Simulation summary

gallium(III) antimonide (#216), in biaxial tension in (111), equal strains in the plane, free along its normal by PBEsol -> mean in-plane true stress (at 12% biaxial strain) 8.08 GPa, mean in-plane true stress (at 14% biaxial strain) 8.58 GPa, mean in-plane true stress (at 16% biaxial strain) 8.90 GPa, mean in-plane true stress (at 18% biaxial strain) 9.09 GPa, mean in-plane true stress (at 20% biaxial strain) 9.15 GPa, mean in-plane true stress (at 22% biaxial strain) 9.11 GPa
carborundum (#216), in biaxial tension in (110), equal strains in the plane, free along its normal by r2SCAN -> mean in-plane true stress (at 0.8% biaxial strain) 4.59 GPa, mean in-plane true stress (at 2% biaxial strain) 11.0 GPa, mean in-plane true stress (at 4% biaxial strain) 20.4 GPa, mean in-plane true stress (at 6% biaxial strain) 28.2 GPa, mean in-plane true stress (at 8% biaxial strain) 34.5 GPa, mean in-plane true stress (at 10% biaxial strain) 39.4 GPa